{"compound": "InGaZnO4 (R3m) with Sc on 25% of the In sites (3.1×10²¹ cm⁻³)", "system": "crystal with Ga and Zn in separate layers, periodic array of neutral dopants, at the undoped r2SCAN lattice, no spin-orbit coupling", "method": "LAK on r2SCAN geometries", "remark": "not checked against measurements", "centroid of the Sc d resonance in the conduction band with respect to the VBM [eV]": 5.16, "conduction-band Sc d-level bottom (VBM set to zero) [eV]": 4.71, "upper edge of the Sc d level in the conduction band relative to the VBM [eV]": 5.64, "Sc d-level occupancy (level in the CB) [%]": 0.0, "Sc site-projected character of the CB-resonant Sc d state [%]": 72}
{"compound": "β-Ga2O3:Sc (C2/m) with [Sc] = 3.2×10²¹ cm⁻³ (8.33% of the Ga sites)", "system": "neutral dopant in a periodic supercell, site coordinated by 6 O, undoped r2SCAN lattice parameters, without SOC", "method": "DFT (r2SCAN)", "remark": "not checked against measurements", "centroid of the Sc d resonance in the conduction band with respect to the VBM [eV]": 5.93, "conduction-band Sc d-level bottom (VBM set to zero) [eV]": 5.55, "upper edge of the Sc d level in the conduction band relative to the VBM [eV]": 6.45, "Sc d-level occupancy (level in the CB) [%]": 0.0, "Sc site-projected character of the CB-resonant Sc d state [%]": 73}